Relaxed structures from a DFT study of these cases:
- bulk polar (Pca21) HfO2; stress-free
- bulk hcp Ru; stress-free
- a shorted capacitor of polar (Pca21) HfO2 (111) between Ru(0001) electrodes; 8 cation planes thick, hcp Ru strained to fit the film, abrupt single-domain model

They can include metastable forms, forms that only their symmetry keeps from distorting, and reference structures, such as a clean host or a free molecule. Many lattices were held, and may come from another functional. Learned potentials proposed many of the starting structures, and made any amorphous part.

A periodic stack of film and electrode (32 Hf, 64 O and 42 Ru atoms), relaxed in r2SCAN+rVV10 with its third lattice vector free:
138
Lattice="-3.4706 6.1986 0 -7.2375 0 0 1.3984 2.897 36.7018" pbc="T T T"
Hf -8.874 3.202 0.119
O -3.47 1.972 0.45
O -6.865 2.912 0.921
O -8.968 5.366 0.895
O -0.617 0.41 1.671
O -4.533 3.741 1.862
O -6.763 6.182 2.02
O -1.812 3.194 2.226
O -5.428 1.155 2.741
Hf -3.514 2.029 2.702
Hf -7.228 2.086 2.835
Hf -8.595 5.251 2.94
Hf -5.107 5.316 3.03
O -6.876 4.081 3.446
O -1.726 1.206 3.764
O -3.167 5.066 3.829
O -4.066 2.54 4.583
O -7.998 5.818 4.882
O -6.783 2.098 5
O -5.287 5.307 5.164
O -1.669 3.274 5.631
Hf -6.961 4.121 5.672
Hf -3.469 4.198 5.773
Hf -1.364 1.163 5.851
Hf -5.106 1.24 5.961
O -3.116 6.191 6.375
O -5.178 3.319 6.705
O -3.165 0.994 6.77
O -7.532 4.635 7.543
O -0.769 1.733 7.805
O -3.012 4.207 7.932
O -5.289 1.219 8.091
O -5.141 5.381 8.57
Hf -3.199 6.235 8.599
Hf -6.943 6.31 8.708
Hf -4.833 3.274 8.796
Hf -1.339 3.348 8.902
O -3.12 2.102 9.319
O -8.655 5.433 9.644
O -6.635 3.095 9.709
O -3.769 6.747 10.475
O -4.241 3.841 10.745
O -6.485 6.314 10.867
O -1.524 3.33 11.031
O -5.141 1.292 11.508
Hf -3.2 2.143 11.538
Hf -6.943 2.219 11.644
Hf -8.306 5.382 11.735
Hf -4.813 5.457 11.84
O -6.59 4.212 12.257
O -1.421 1.342 12.577
O -2.872 5.209 12.647
O -3.773 2.656 13.415
O -7.706 5.959 13.682
O -6.484 2.222 13.799
O -4.997 5.438 13.972
O -1.377 3.409 14.413
Hf -6.676 4.249 14.48
Hf -3.181 4.323 14.584
Hf -1.07 1.301 14.663
Hf -4.812 1.372 14.776
O -2.822 6.318 15.19
O -4.899 3.449 15.525
O -6.338 7.326 15.592
O -7.266 4.774 16.351
O -0.442 1.907 16.575
O -2.715 4.302 16.733
O -4.984 1.357 16.919
O -4.846 5.502 17.359
Hf -2.906 6.358 17.381
Hf -6.658 6.421 17.511
Hf -4.521 3.393 17.615
Hf -1.035 3.464 17.742
O -2.779 2.215 18.166
O -6.328 3.309 18.55
O -8.402 5.558 18.465
O -3.576 7.019 19.145
O -3.839 4.009 19.526
O -6.238 6.395 19.646
O -1.204 3.504 19.93
O -8.277 7.71 20.218
Hf -2.909 2.263 20.366
Hf -6.666 2.295 20.456
Hf -7.966 5.516 20.537
Hf -4.537 5.577 20.569
O -6.185 4.327 21.109
O -2.613 5.822 21.22
O -4.664 7.595 21.271
Ru -5.559 4.579 23.184
Ru -5.99 2.01 23.341
Ru -3.464 2.869 23.273
Ru -0.828 3.766 23.32
Ru -2.782 5.538 23.251
Ru -7.489 6.473 23.293
Ru -4.889 7.371 23.294
Ru -0.336 2.278 25.348
Ru -4.974 3.173 25.348
Ru -2.384 4.041 25.327
Ru -7.003 4.951 25.323
Ru -4.41 5.812 25.277
Ru -1.786 6.698 25.349
Ru -6.437 7.613 25.354
Ru -0.829 3.764 27.437
Ru -5.457 4.659 27.43
Ru -2.866 5.532 27.425
Ru -7.486 6.423 27.44
Ru -4.875 7.295 27.435
Ru -9.508 8.185 27.446
Ru -3.436 2.878 27.452
Ru -4.991 3.153 29.584
Ru -2.363 4.047 29.564
Ru -7.016 4.934 29.581
Ru -4.406 5.813 29.568
Ru -1.792 6.71 29.592
Ru -6.432 7.574 29.589
Ru -3.814 8.474 29.595
Ru -3.416 2.881 31.67
Ru -0.837 3.75 31.725
Ru -5.468 4.649 31.669
Ru -2.857 5.53 31.666
Ru -7.509 6.396 31.72
Ru -4.856 7.289 31.701
Ru -2.276 8.19 31.748
Ru -4.886 3.244 33.714
Ru -2.363 4.022 33.701
Ru -6.998 4.873 33.738
Ru -4.371 5.814 33.676
Ru -6.403 7.561 33.677
Ru -1.843 6.694 33.789
Ru -3.887 8.444 33.813
O -6.382 7.337 35.647
O 0.349 4.496 35.785
O -4.172 3.967 35.853
O -1.865 7.047 35.91
O -4.035 8.189 36.252
Hf -2.095 9.05 36.52
Hf -3.73 6.061 36.567
Hf -5.894 9.067 36.612
